AlYBa$_{2}$Se$_{5}$ [#2], Zr$_{\mathrm{Y}}$ center | r2SCAN+rVV10 with HSE06 band edges (remark: further charges may be stable) | PL band width W(300 K) for hole capture by the 0 state: 0.36 eV